SrTiO3 perovskite (1 Zn_Ti + 1 O vacancy per 4 f.u.), single-domain Cm phase, lowest-energy configuration sampled, clamped at its stress-free lattice, 0 K, pseudocubic axes ordered a ≤ b ≤ c; LDA (remark: the same calculation in r2SCAN+rVV10 missed its lab check; the cell is polar, so this may be a frozen ferroelectric's response; omits the quantum motion that keeps real SrTiO3 non-polar); εr along b between E = −1 and +1 MV/cm 78.1; induced dielectric polarization P_ind (E ∥ b, 1 MV/cm) 6.82 μC/cm2; charged energy density for a b-axis field of 1 MV/cm 3.29 J/cm³
amorphous In-Ga-Zn-O (In:Ga:Zn = 4:2:3), Ga atom (with a share of the trapped electrons; neighbours O at 1.86, 1.87 and 1.90 Å; nearest metal In at 2.66 Å; 3.66 Å from the defect) at an O vacancy holding one H (charge -1; as H on metal; the missing O was bonded to 2 In and 1 Ga; nearest metals Ga at 1.7 Å, In at 2.1 Å, Zn at 2.7 Å, In at 3.4 Å and Zn at 3.5 Å); r2SCAN (remark: not checked against measurements; a learned potential made the glass; it may ionize in a larger cell; metals trap two of the electrons, and in HSE06 such forms are almost never as stable as charge +1; includes a lasting rearrangement of the glass; without the cell's charged background, about 0.2 eV higher per unit of positive charge; with the core hole its sign may differ); initial-state contribution to the Ga 1s binding energy shift from the average over Ga atoms in the defect-free film -0.05 eV; initial-state chemical shift of the Ga 1s XPS binding energy from the same atom's defect-free value -0.27 eV
aqueous conversion of [Ti(C5H7O2)(OH)(H2O)3]²⁺ (octahedral, singlet, ligand bound by 2 carbonyl O) to [Ti(C5H7O2)(OH)(H2O)4]²⁺ (pentagonal bipyramidal, singlet, ligand bound by 2 carbonyl O), balanced by liquid water; ligand, in any protonation state: acetylacetonate; r2SCAN-D4/SMD//B3LYP-D4 with no outer waters (remark: not checked against measurements); ΔG° at 25 °C 24.1 kJ/mol
ordered Ga0.125Al0.875N [Cm, #8], Ru substitutional on Al, atomically ordered alloy, substitution at the 4b Wyckoff site, 4 neighbouring N atoms, average site–N distance 1.89 Å; HSE06 (remark: less sure for a partly filled d or f shell; the host's gap may be too narrow); (−/2−) thermodynamic transition level above the valence band edge 4.33 eV; (−/2−) thermodynamic transition level below the conduction band edge 0.90 eV
stepped 4H-SiC(000-1) surface with bilayer steps, H-terminated except at the reaction site, reaction PH3(g) → PH2* + H* (dissociative adsorption; PH2 goes to the Si atom and H to the C atom) at an atom of a step's edge and a top atom bonded to it (bare Si and bare C), in-plane supercell area 2.62 nm²; r2SCAN+rVV10 (remark: not checked against measurements); E_ads before reaction (negative = bound) -0.83 eV; energy of the product relative to the separated reactants -2.92 eV
amorphous InGaZnO4 with a low mass density of 5.53 g cm⁻³, In atom (bonded to 5 O; 3.62 Å from the defect) at interstitial H (charge +1; as a hydroxyl; nearest metals Zn at 2.4 Å, Zn at 2.4 Å, Zn at 2.4 Å, Ga at 2.4 Å and In at 2.7 Å); HSE06 on r2SCAN geometries (remark: such values missed their lab check, which had only other elements; a learned potential made the glass); ¹¹⁵In NMR quadrupolar coupling parameter C_Q 232 MHz
aqueous cleavage of the Si-O bond of Si(OH)2-O in the ring Si(OH)2O(Si(OH)2O)3 (a cluster model of SiO2) by water (helped by H3PO4), microsolvated by 3 extra waters, 1 mol/L etchant, associative route; ωB97M-V/SMD//B3LYP-D4 (remark: this method missed its lab check); E_elec(RC) rel. to isolated reactants -83.3 kJ/mol; electronic energy of the first transition state (Si-O bond formation) relative to the separated reactants -27.9 kJ/mol; electronic energy change on forming the intermediate adduct from the isolated reactants -44.1 kJ/mol; second-transition-state electronic energy ΔE measured from the isolated reactants (Si–O bond scission accompanied by 3 H transfers) -15.6 kJ/mol; electronic energy of the product complex relative to the isolated reactants -51.4 kJ/mol
Mo(110) (clean surface), reaction [C5H14NSi]* + GaMe3 → Me* + [C5H14NSi]GaMe2* (GaMe3 = trimethylgallium) at a full inhibitor layer of (dimethylamino)trimethylsilane (bound by SiMe3(NMe2) → SiC5H14N* + ½ H2; 2.0 per nm²), in-plane cell area 1.54 nm²; r2SCAN+rVV10 (remark: not checked against measurements; from a constrained structure, not a true saddle); transition-state energy referenced to the reactants at infinite separation 0.33 eV; activation energy Ea referenced to the adsorbed state 0.78 eV
amorphous indium-zinc oxide (1:2 In:Zn), In atom (neighbours O at 2.12, 2.12, 2.18 and 2.30 Å; nearest metal Zn at 3.00 Å; 2.17 Å from the defect) with the most spin in its sphere at an O vacancy (charge +1; the missing O was bonded to 1 In and 3 Zn; nearest metals In at 2.2 Å, Zn at 2.4 Å, Zn at 2.5 Å, Zn at 2.6 Å and Zn at 3.3 Å); r2SCAN (remark: not checked against measurements; a learned potential made the glass; the structure isn't a minimum in HSE06; it may ionize in a larger cell; this method's Ga and In couplings were 30 to 70% too small in two measured radicals; the isotropic part lacks core polarization; this form is never the stable one in HSE06); A_iso(¹¹⁵In) 3582 MHz; smallest-magnitude eigenvalue of the In-115 hyperfine matrix 3501 MHz; principal value of A(¹¹⁵In) with the second-largest magnitude 3505 MHz; strongest principal hyperfine coupling to the indium-115 nucleus 3739 MHz
beta-silicon nitride [P63/m, #176], Mg substitutional on Si, energetically preferred configuration in each charge state; DD-r2SCAN (remark: the supercell may bias an open shell's anisotropy; not checked against measurements); lowest principal value of the force dipole tensor at defect charge q = -1, Fermi level at the top of the valence band (positive when it dilates the crystal) 12.6 eV; intermediate principal component of the defect elastic dipole in charge state -1, Fermi energy at the valence-band maximum, positive for a defect that expands the host 16.4 eV; largest principal elastic dipole component, q = -1, Fermi level referenced to and set at the VBM (positive sign for lattice dilation) 20.5 eV
(OH + H)/Si0.5Ge0.5(100) (one Si–OH and one Ge–H per dimer, alternate sides of the row), etch step (*Ge)(*GeH)(*Si)Si(OH) + HF(g) → (*Ge)(*GeH)(*Si)SiF + H2O(g) (HF replacing OH), Si site with initial bond lengths Si–O 1.66 Å, Si–Si 2.36 Å, Si–Ge 2.40 and 2.47 Å, cleavage of the 1.66 Å bond, 1.22 nm² surface cell; RPBE//r2SCAN+rVV10 (remark: not checked against measurements; one random arrangement of the alloy); adsorption energy E_ads before reaction (negative = exothermic) -0.35 eV; reaction energy from separated reactants to separated products -0.45 eV; reaction energy from separated reactants to adsorbed products -0.40 eV; E_des of the gaseous product -0.05 eV
aqueous conversion of [Cu(C4H2O4)(H2O)3] (square pyramidal, doublet, ligand bound by 2 carboxyl O) to [Cu(C4H2O4)(H2O)2] (square planar, doublet, ligand bound by 2 carboxyl O), balanced by liquid water; ligand, in any protonation state: maleate; LC-ωPBE-D3(BJ)/SMD//B3LYP-D4 with no outer waters (remark: not checked against measurements); ΔG° at 25 °C 2.4 kJ/mol
amorphous In-Ga-Zn-O (In:Ga:Zn = 3:2:1), In atom (neighbours O at 2.09, 2.18, 2.22, 2.22, 2.22 and 2.41 Å; nearest metal Ga at 3.26 Å; 6.27 Å from the defect) at an O vacancy holding one H (charge 0; as H on metal; the missing O was bonded to 1 In, 1 Ga and 1 Zn; nearest metals Zn at 1.9 Å, Ga at 1.9 Å, In at 2.2 Å, Ga at 3.3 Å and Ga at 3.8 Å); LAK on r2SCAN geometries (remark: a learned potential made the glass; this form is never the stable one in HSE06); local s spin magnetization inside the PAW sphere 0.003 electrons; atomic p spin population (PAW sphere) 0.002 electrons; d-orbital spin population in the atom's PAW sphere 0.001 electrons
Re(0001) with its terrace covered by 3.8 F per nm², etch step *ReF5 + *F → ReF6(g) (the Re is an adatom, and takes F from the terrace), 1.05 nm² slab cell; r2SCAN+rVV10 (remark: not checked against measurements; the product is barely a minimum); surface reaction energy before product desorption 1.37 eV
bare W(110), H2O adsorbed on a full inhibitor layer of 3-hexyne (bound by hexyne → C6H9* + ½ H2; 3.4 per nm²), 1.48 nm² cell; r2SCAN+rVV10; change in the cell's dipole moment on adsorption (positive if its positive end points outward) 0.11 e Å; work function change upon adsorption -0.13 eV; ZPE correction to E_ads 0.10 eV; entropy of adsorption in the harmonic approximation at 250 °C and 1 bar -159 J/(mol K)
adsorbate-free monoclinic HfO2(001) surface, ordered monolayer of the thiol C11H24S (R-SH → RS* + H*, R = undecyl, H* on a surface anion), areal density 2.53 nm⁻², 2-molecule supercell; optB88-vdW on rev-vdW-DF2 geometries (remark: this kind of calculation missed its lab check; such changes were mostly too negative; includes a rearrangement of the surface); work function change upon coating (vacuum level shift, no band bending) -0.52 eV